cubic Y2O3 (Ia-3), Ca on Y's site next to N on O's site, charge +2, spin 1, on the Y site with 6 O at a mean 2.28 Å, about C1 symmetry, nucleus: Y with 6 O at 2.13 to 2.62 Å, 3.37 Å from the atom with the most spin; HSE06 (remark: the isotropic part lacks core polarization); ⁸⁹Y Fermi contact coupling a_iso: -2.61 MHz; anisotropic ⁸⁹Y hyperfine parameter b (A∥ = a + 2b): -0.56 MHz